DFT results

PBEsol+SOC gives δ-TaN (Fm-3m, #225) a mean density of states in a window of roughly ±0.2 eV centred on EF of 0.420 states/eV per atom.
SevenNet-0 (machine-learned potential) predicts that Ti3Pb2S2 (R-3m) has a lowest Γ-point phonon frequency excluding acoustic modes (imaginary reported as negative) of 60.42 cm⁻¹.
r²SCAN predicts that SnGeSi₂O₈ (Immm, #71) has a volume of 9.2 Å3/atom.
PBEsol predicts that HfZr₂Ti₂N₅ (R-3m, #166) (uniaxial [0001] strain of -1%) has a calculated E_gap of 0.00 eV.